Simulation summary

At the r2SCAN+rVV10//rev-vdW-DF2 level, the reaction Ni(Me-amd)* → Ni* + Me-amd* on Al/Ni-terminated NiAl(110) precovered with 4.3 CN per nm² (0.94 nm² cell, Me-amd: N,N'-dimethylacetamidinate) (remark: the same calculation in rev-vdW-DF2 missed its lab check on clean surfaces' barriers; the layer rearranges into a higher form than its reference, and a lower one may exist; the saddle has no imaginary mode on a rigid slab; the search may have missed a lower arrangement of the layer) shows an Ea of the reverse step, with the products adsorbed apart as the reference of 0.82 eV.